Calculated properties

[DFT (LDA)] K2MgCl2I2 (I4/mmm): electron effective mass = 0.40 m_e
[DFT-HSE06] In6AgBa (P4/mmm) (remark: doubtful: it includes the strain energy of another functional's geometry): formation energy = -0.31 eV/atom
[EAM (force field)] Ni5PtFe4 (C2/m): volume = 11.3 Å³/atom
[PET-OMat-S (machine-learned potential)] PdNiFe2 (P4/nmm): shear modulus (Hill average) = 51.15 GPa, Young's modulus (Hill average) = 139.5 GPa, elastic constant C11 = 275.9 GPa, elastic constant C12 = 73.30 GPa, elastic constant C13 = 153.9 GPa, elastic constant C33 = 220.8 GPa